Computed values

formula; space group; system; theory; remark; result
monoclinic HfO2; P21/c; In on Hf's site next to Ti on Hf's site, in its lowest form at each charge; DFT-HSE06; "the pair may not be bound; the supercell may bias an open shell's anisotropy; not checked against measurements"; "change in formation energy per unit tensile biaxial strain in the (001) plane for charge state -3 with the Fermi level at the valence band maximum -204 meV/%; rate of change of formation energy with axial tensile strain, stress applied along [100] only, charge -3, electron chemical potential at the valence band maximum -162 meV/%"
HfZrO4; Pc; C on O's site next to W on Hf's site, an ordered alloy, in its lowest form at each charge; DD-r2SCAN; "the supercell may bias an open shell's anisotropy; not checked against measurements"; "change in formation energy per unit tensile biaxial strain in the (001) plane for charge state -1 with the Fermi level at the valence band maximum -81 meV/%; rate of change of formation energy with axial tensile strain, stress applied along [100] only, charge -1, electron chemical potential at the valence band maximum -9 meV/%"
monoclinic gallium(III) oxide; -; (Hf(Ga) + Oᵢ) complex, most stable geometry for each charge state; DFT-HSE06; "the pair may not be bound; the supercell may bias an open shell's anisotropy; not checked against measurements"; "change in formation energy per unit tensile biaxial strain in the (001) plane for charge state +2 with the Fermi level at the valence band maximum -254 meV/%; rate of change of formation energy with axial tensile strain, stress applied along [100] only, charge +2, electron chemical potential at the valence band maximum -22 meV/%"